Computed values

| compound | space group | case | method | result |
|---|---|---|---|---|
| HfTi3O8 | P2/m | - | r2SCAN | heat of formation -3.40 eV/atom |
| trigonal ordered Mg₀.₂₅Hg₀.₂₅Zn₀.₅Te | No. 156 | - | r2SCAN | atomic volume 31.5 Å³ per atom |
| SnTiS2Se2 | P3m1 | - | HSE06 | calculated Eg^dir 0.876 eV |
| cubic HfIrAuIn | No. 216 | at the lattice parameters of HfIrCuIn | AM05 | calculated energy band gap 0.00 eV |